MoOI4 adsorbed on Si-terminated Mo3Si(110)
functional: rev-vdW-DF2
longest Mo-I bond length within the adsorbate: 2.92 Å
Mo-O bond length within the adsorbate: 2.13 Å